Relaxed structures from a DFT study of Ta at the Σ9 (114)[1-10] symmetric tilt grain boundary in fcc Ir

They can include metastable forms and reference structures, such as a clean host or a free molecule. Learned potentials proposed many of the starting structures, and made any amorphous part.

A bicrystal and its third vector (Ir199Ta), relaxed in r2SCAN:
200
Lattice="10.8752 0 0 5.4376 11.5349 0.0147 0 0.0297 23.2882" pbc="T T T"
Ir 4.759 9.446 0.515
Ir 7.477 9.446 0.515
Ir 10.196 9.446 0.514
Ir 12.914 9.445 0.514
Ir 3.399 4.568 0.555
Ir 6.118 4.568 0.56
Ir 8.837 4.568 0.555
Ir 11.555 4.565 0.558
Ir 0.68 0.219 0.774
Ir 3.399 0.221 0.773
Ir 6.118 0.221 0.774
Ir 8.836 0.221 0.773
Ir 6.118 7.231 1.708
Ir 8.835 7.228 1.707
Ir 11.555 7.229 1.706
Ir 14.275 7.228 1.707
Ir 2.041 2.498 1.789
Ir 4.759 2.495 1.788
Ir 7.477 2.495 1.788
Ir 10.195 2.498 1.789
Ir 6.118 9.7 2.723
Ir 8.838 9.696 2.724
Ir 11.555 9.695 2.726
Ir 14.273 9.696 2.724
Ir 4.759 5.175 2.871
Ir 7.477 5.175 2.871
Ir 10.195 5.178 2.874
Ir 12.915 5.178 2.874
Ir 0.68 0.719 3.384
Ir 3.401 0.714 3.388
Ir 6.118 0.718 3.389
Ir 8.835 0.714 3.388
Ir 4.757 7.773 3.961
Ir 7.479 7.773 3.961
Ir 10.197 7.766 3.96
Ir 12.914 7.766 3.96
Ir 3.401 3.264 4.179
Ir 6.118 3.269 4.188
Ir 8.835 3.264 4.179
Ir 11.556 3.268 4.183
Ir 7.477 10.383 4.895
Ir 10.198 10.38 4.9
Ir 12.913 10.38 4.9
Ir 15.634 10.383 4.895
Ir 3.4 5.835 5.188
Ir 6.118 5.836 5.191
Ir 8.836 5.835 5.188
Ir 11.555 5.835 5.202
Ir 2.038 1.367 5.623
Ir 4.76 1.367 5.632
Ir 7.476 1.367 5.632
Ir 10.198 1.367 5.623
Ir 6.118 8.442 6.203
Ir 8.828 8.438 6.189
Ir 11.556 8.444 6.211
Ir 14.283 8.438 6.189
Ir 2.048 3.89 6.453
Ir 4.76 3.895 6.462
Ir 7.475 3.895 6.462
Ir 10.188 3.89 6.453
Ir 6.118 10.979 7.152
Ir 8.841 10.978 7.157
Ir 11.556 10.964 7.166
Ir 14.271 10.978 7.157
Ir 4.757 6.52 7.476
Ir 7.478 6.52 7.476
Ir 10.202 6.518 7.481
Ir 12.909 6.518 7.481
Ir 6.118 1.937 7.934
Ir 3.388 1.977 7.899
Ir 8.848 1.977 7.899
Ir 11.556 1.951 7.914
Ir 4.756 9.053 8.511
Ir 7.48 9.053 8.511
Ir 10.2 9.056 8.531
Ir 12.911 9.056 8.531
Ir 11.555 4.539 8.618
Ir 3.4 4.585 8.638
Ir 6.118 4.576 8.638
Ir 8.836 4.585 8.638
Ir 2.048 0.087 9.468
Ir 4.777 0.086 9.479
Ir 7.459 0.086 9.479
Ir 10.189 0.087 9.468
Ir 3.4 7.119 9.787
Ir 6.118 7.125 9.796
Ir 8.836 7.119 9.787
Ir 11.556 7.091 9.778
Ir 2.04 2.748 10.028
Ir 10.195 2.748 10.028
Ir 4.758 2.752 10.034
Ir 7.478 2.752 10.034
Ir 6.118 9.67 10.79
Ir 8.81 9.681 10.778
Ir 14.302 9.681 10.778
Ta 11.556 9.524 10.889
Ir 3.395 4.895 11.193
Ir 6.118 4.891 11.192
Ir 8.841 4.895 11.193
Ir 11.556 4.883 11.191
Ir 10.202 7.124 12.142
Ir 12.909 7.124 12.142
Ir 3.401 2.114 12.163
Ir 6.118 2.056 12.158
Ir 8.835 2.114 12.163
Ir 11.555 2.115 12.164
Ir 4.758 7.055 12.176
Ir 7.478 7.055 12.176
Ir 7.471 11.346 12.388
Ir 10.178 11.31 12.401
Ir 12.933 11.31 12.401
Ir 15.64 11.346 12.388
Ir 10.199 4.342 13.344
Ir 12.912 4.342 13.344
Ir 4.756 4.354 13.344
Ir 7.48 4.354 13.344
Ir 6.118 9.097 13.475
Ir 8.834 9.099 13.48
Ir 11.556 9.123 13.524
Ir 14.277 9.099 13.48
Ir 2.041 1.891 14.374
Ir 4.761 1.902 14.378
Ir 7.474 1.902 14.378
Ir 10.195 1.891 14.374
Ir 3.394 6.412 14.495
Ir 6.118 6.41 14.503
Ir 8.842 6.412 14.495
Ir 11.555 6.409 14.491
Ir 7.478 10.886 15.032
Ir 15.632 10.886 15.032
Ir 10.195 10.888 15.051
Ir 12.916 10.888 15.051
Ir 3.399 3.824 15.603
Ir 6.118 3.835 15.606
Ir 8.837 3.824 15.603
Ir 11.555 3.825 15.603
Ir 4.759 8.324 15.826
Ir 7.477 8.324 15.826
Ir 10.188 8.314 15.842
Ir 12.923 8.314 15.842
Ir 0.68 1.219 16.545
Ir 3.398 1.218 16.543
Ir 6.118 1.213 16.543
Ir 8.837 1.218 16.543
Ir 4.757 5.754 16.834
Ir 7.478 5.754 16.834
Ir 10.197 5.756 16.832
Ir 12.914 5.756 16.832
Ir 6.118 10.225 17.269
Ir 8.835 10.223 17.274
Ir 11.555 10.221 17.28
Ir 14.276 10.223 17.274
Ir 2.039 3.156 17.86
Ir 4.758 3.154 17.859
Ir 7.478 3.154 17.859
Ir 10.197 3.156 17.86
Ir 6.118 7.697 18.107
Ir 8.834 7.694 18.112
Ir 11.555 7.696 18.112
Ir 14.277 7.694 18.112
Ir 2.039 0.623 18.789
Ir 4.757 0.624 18.79
Ir 7.478 0.624 18.79
Ir 10.197 0.623 18.789
Ir 3.398 5.082 19.126
Ir 6.118 5.082 19.12
Ir 8.837 5.082 19.126
Ir 11.555 5.081 19.125
Ir 4.759 9.64 19.553
Ir 7.476 9.64 19.553
Ir 10.196 9.642 19.554
Ir 12.915 9.642 19.554
Ir 3.399 2.552 20.165
Ir 6.118 2.554 20.165
Ir 8.836 2.552 20.165
Ir 11.555 2.553 20.165
Ir 4.76 7.013 20.285
Ir 7.475 7.013 20.285
Ir 10.196 7.012 20.286
Ir 12.915 7.012 20.286
Ir 6.118 11.502 21.096
Ir 8.836 11.5 21.097
Ir 11.555 11.5 21.095
Ir 14.275 11.5 21.097
Ir 4.758 4.469 21.474
Ir 7.477 4.469 21.474
Ir 10.196 4.471 21.475
Ir 12.915 4.471 21.475
Ir 6.118 8.861 21.67
Ir 8.836 8.86 21.668
Ir 11.555 8.861 21.669
Ir 14.275 8.86 21.668
Ir 2.039 1.893 22.416
Ir 4.758 1.893 22.415
Ir 7.477 1.893 22.415
Ir 10.197 1.893 22.416
Ir 4.758 6.751 22.831
Ir 7.477 6.751 22.831
Ir 10.196 6.753 22.833
Ir 12.914 6.753 22.833
